Within r²SCAN, Cr on Ga's site at the Ga core of the Lomer edge dislocation in GaAs (F-43m) (Burgers vector 1/2⟨110⟩, line along ⟨110⟩, glide plane (001), core structure: 5/7 ring, one defect per 16.0 Å of line) (remark: not checked against measurements; the crystal between the cell's cores is strongly sheared) is found to have a charge transition level ε(+1/0) in the bulk, relative to the VBM of 0.17 eV and a charge transition level ε(0/-1) in the bulk, relative to the VBM of 0.65 eV.
Ta on Si's site at the C core of the basal 30° Shockley partial in SiC (P63mc) (4H polytype, Burgers vector 1/3⟨1-100⟩, line along ⟨11-20⟩, glide plane (0001), core structure: glide set, with its core atoms paired along the line, one defect per 12.3 Å of line) was studied in r²SCAN (remark: not checked against measurements), where its Fermi level above the bulk VBM at which the defect at the core changes between charge states +1 and 0 equals 1.06 eV, its Fermi level above the bulk VBM at which the defect at the core changes between charge states 0 and -1 equals 1.47 eV and its charge transition level ε(+1/0) in the bulk, relative to the VBM equals 2.18 eV.